Computed values

Q: What does HISS give for monoclinic Au8Ga2Sb (C2/m)?
A: The computed band gap is 0.00 eV.

Q: What does DFT-PBEsol give for the (010) surface of WPt5 (Cmmm) (5.9 Å film)?
A: The computed band gap is 0.00 eV.

Task: estimate the GAM result for the (11-20) rhombohedral ordered Hg0.75Zn0.25Se0.5Te0.5 surface (R3m) (8.8 Å film).
Answer: computed band gap 0.92 eV

Q: What does DFT-HSE06 give for the (0 1 0) monoclinic CrPd2Au6 surface (C2/m) (6.0 Å film) (remark: not the ground state)?
A: The computed band gap is 0.00 eV.

Q: What does DFT-HSE06 give for the (1 0 0) orthorhombic Co3NiSiGe surface (Pmn21) (3.7 Å film)?
A: The computed band gap is 0.00 eV.

Q: What does r2SCAN+D3(BJ) give for an atomically thin sheet of monoclinic Hf2PtS3Se3 (Cm) (1 layer)?
A: The computed band gap is 1.19 eV.

Q: What does HSE12s give for the (11-20) surface of LaHfAu2Ga2 (P-6m2) (4.4 Å film)?
A: The computed band gap is 0.00 eV.

Q: What does DFT-r2SCAN give for Cr8B3C (P422)?
A: The computed band gap is 0.00 eV.

Task: estimate the sX-LDA result for a (100) film of BaZrN2 (about 10 Å thick, with Sr for the outermost Ba).
Answer: computed band gap 1.67 eV

Task: estimate the DFT-HSE06 result for the (10-10) surface of FeCo5 (P-3m1) (6.8 Å film).
Answer: computed band gap 0.00 eV

Task: estimate the DFT-HSE06 result for orthorhombic Ta4Ga2C (Pbam).
Answer: computed band gap 0.00 eV

Task: estimate the DD-RSH-CAM result for monoclinic CaMg3Ti4O12 (Pm).
Answer: computed band gap 5.26 eV